First-principles data

Crystal  Symmetry  Case  Theory  Result  measured
Sr2NiH4  C2/c  gap: HSE06, wavelength: 480, thickness: 500  an independent-particle absorption spectrum (r2SCAN, shifted to HSE06's gap)  calculated blueshift of the optical absorption onset from the electronic band gap 0.05 eV; real refractive index (480 nm) 2.67; 480 nm birefringence 0.329  -
Ac3SnSe3  #5  start: r²SCAN  GW (G0W0@r2SCAN)  calculated VBM–CBM gap 0.58 eV  -
NaV2Br6  #43  transition: Curie  r2SCAN+U fit to orders, mean field  mean-field TC from exchange constants fitted to the energies of magnetic configurations 118 K  -
CsAgF4  #12  -  r²SCAN  calculated density 4.76 g/cc; E_hull (compound itself excluded from the hull) 21 meV atom⁻¹; cohesive energy per atom 3.09 eV per atom  -
RbMgP  #194  -  GGA-PBE  magnetization M 0.00 μB/atom  -
PbSi2O6  #162  -  HSEsol  formation energy per atom -2.25 eV per atom  -
Tl2TiF6  #225  -  r2SCAN+rVV10  volume 16.8 Å3/atom  -
wurtzite InN  P63mc  -  HSE  calculated VBM–CBM gap 0.67 eV  band gap 0.7 eV (approximate)
K7CuF9  #160  -  r²SCAN  formation energy per atom -2.73 eV per atom  -
GdTiAsO6  #149  -  r2SCAN+U  formation energy per atom -2.80 eV per atom  -
Li4Pt2PbSi  #115  -  r²SCAN  calculated VBM–CBM gap 0.00 eV  -
Cr2VF6  #14  -  r²SCAN  magnetization M 1.22 μB/atom  -
Rb2KAlF6  Fm-3m  -  HSE  calculated VBM–CBM gap 8.90 eV  -
K2NaCuO2  P42/mnm  -  GGA-PBE  magnetization M 0.00 μB/atom  -
Pd2Se3S  #4  -  r2SCAN+rVV10  calculated density 6.29 g/cc; E_hull (compound itself excluded from the hull) 15 meV atom⁻¹; cohesive energy per atom 3.66 eV per atom  -
TaBS  #160  -  r2SCAN+rVV10  calculated density 8.91 g/cc; E_hull (compound itself excluded from the hull) -52 meV atom⁻¹; cohesive energy per atom 6.96 eV per atom; density of states at the Fermi level 0.05 per eV per atom  -
Th3CO4  #166  -  r²SCAN  magnetization M 0.00 μB/atom  -
Cr2PtGe  #123  -  GGA-PBE  calculated density 10.72 g/cc; E_hull (compound itself excluded from the hull) 91 meV atom⁻¹; cohesive energy per atom 4.54 eV per atom; density of states at the Fermi level 0.44 per eV per atom  -
ScCoC2  #38  -  r²SCAN  calculated density 5.10 g/cc; E_hull (compound itself excluded from the hull) 2 meV atom⁻¹; cohesive energy per atom 6.35 eV per atom; density of states at the Fermi level 0.36 per eV per atom  -
Cs4MoO4(O2)  C2  -  r²SCAN  formation energy per atom -1.81 eV per atom  -
Sr3Sc2O5I2  #139  -  r2SCAN+rVV10  calculated density 4.85 g/cc; E_hull (compound itself excluded from the hull) 4 meV atom⁻¹; cohesive energy per atom 5.79 eV per atom  -
ReMn2H6  #225  -  r2SCAN+rVV10  calculated VBM–CBM gap 0.00 eV  -
Cs3NiGeO5  #9  -  r2SCAN+U  volume 22.4 Å3/atom  -
RaBaCd4As4  P4/mmm  -  HSEsol  calculated Eg (direct) 0.40 eV; calculated Eg^SOC 0.36 eV; calculated density 7.10 g/cc; E_hull (compound itself excluded from the hull) 43 meV atom⁻¹  -